Simulation summary

crystal & symmetry & case & method & O surface-atom displacement along the outward normal, referenced to the slab center [Å] \\
\hline
monoclinic NaGaCr2O8(11-2) slab & #12 & top layer O, then O & r²SCAN & 0.08 \\